Computed values

tetragonal Ti3Mn2Ru (space group P4/mmm)
functional: DFT (r2SCAN)
magnetic moment: 0.28 μ_B/atom

FeNiPt3 (space group C2/c)
functional: DFT (r2SCAN)
magnetic moment: 1.05 μ_B/atom

tetragonal VNi6Sn (space group P4/mmm)
functional: DFT (r2SCAN)
magnetic moment: 0.00 μ_B/atom

SrCo4In6 (space group Fmm2)
functional: DFT (r2SCAN)
magnetic moment: 0.55 μ_B/atom

trigonal Cs2LiNiBr6 (space group P-3m1)
functional: r²SCAN+U+rVV10
magnetic moment: 0.10 μ_B/atom

monoclinic CaCoGa3 (space group C2/m)
functional: DFT (r2SCAN)
magnetic moment: 0.17 μ_B/atom

rhombohedral Rb2KPu3O12 (space group R-3m)
functional: DFT (r2SCAN)
magnetic moment: 0.06 μ_B/atom

NbMnNi (space group Amm2)
functional: DFT (r2SCAN)
magnetic moment: 0.37 μ_B/atom

monoclinic KAgPuTeSe2 (space group P21/m)
functional: r²SCAN+rVV10
magnetic moment: 0.71 μ_B/atom

trigonal InSnVBr6 (space group P312)
functional: r²SCAN+U+rVV10
magnetic moment: 0.00 μ_B/atom

Sc2CrRu5B2 (space group P4/mbm)
functional: DFT (r2SCAN)
magnetic moment: 0.00 μ_B/atom

monoclinic GdV2O4 (space group C2)
functional: r²SCAN+U
magnetic moment: 0.00 μ_B/atom

triclinic CoSb3(PO4)6 (space group P1)
functional: r²SCAN+U
magnetic moment: 0.12 μ_B/atom

monoclinic YMgCo (space group C2/m)
functional: DFT (r2SCAN)
magnetic moment: 0.00 μ_B/atom

tetragonal NbFe2Pt3 (space group P4/mmm)
functional: DFT (r2SCAN)
magnetic moment: 0.00 μ_B/atom

rhombohedral La4N2Br (space group R-3m)
functional: r²SCAN+rVV10
magnetic moment: 0.00 μ_B/atom

tetragonal YMnIrGe2 (space group I-4m2)
functional: DFT (r2SCAN)
magnetic moment: 0.00 μ_B/atom

monoclinic Sr2FeNpO6 (space group P21/c)
functional: r²SCAN+U
magnetic moment: 0.50 μ_B/atom

Sc2Mn4Zn3C3 (space group C2/c)
functional: DFT (r2SCAN)
magnetic moment: 0.00 μ_B/atom

triclinic Ba2Co(AsO4)2 (space group P-1)
functional: r²SCAN+U
magnetic moment: 0.00 μ_B/atom

Y3VO5(OH)3 (space group P21/m)
functional: r²SCAN+U
magnetic moment: 0.07 μ_B/atom

orthorhombic FeCo3 (space group Pnma)
functional: DFT (r2SCAN)
magnetic moment: 2.04 μ_B/atom

trigonal RbKOsF6 (space group P312)
functional: DFT (r2SCAN)
magnetic moment: 0.22 μ_B/atom

monoclinic La5Ti2O12 (space group C2/m)
functional: DFT (r2SCAN)
magnetic moment: 0.05 μ_B/atom

TlPuSe2 (space group P63/mmc)
functional: r²SCAN+rVV10
magnetic moment: 0.00 μ_B/atom

monoclinic K2CeYS4 (space group P2/m)
functional: r²SCAN+rVV10
magnetic moment: 0.12 μ_B/atom

Ba4GaBi (space group C2/c)
functional: DFT (r2SCAN)
magnetic moment: 0.14 μ_B/atom

monoclinic NaCePu2Se4 (space group P2/m)
functional: r²SCAN+rVV10
magnetic moment: 0.00 μ_B/atom

tetragonal Ti5Au2Al (space group I4/mmm)
functional: DFT (r2SCAN)
magnetic moment: 0.00 μ_B/atom

tetragonal Pt2MnGa (space group P4/mmm)
functional: DFT (r2SCAN)
magnetic moment: 0.00 μ_B/atom

hexagonal HfFe6Si6 (space group P6/mmm)
functional: DFT (r2SCAN)
magnetic moment: 0.00 μ_B/atom

rhombohedral Bi2FeAlO6 (space group R3)
functional: r²SCAN+U
magnetic moment: 0.00 μ_B/atom